DFT results

| compound | case | method | bond order between silver and iodine from Wiberg analysis | Ag–OH2 Wiberg bond index |
|---|---|---|---|---|
| [AgI(H₂O)] in water | linear singlet complex | ωB97M-V/SMD//B3LYP-D4 with no outer waters | 0.47 | 0.15 |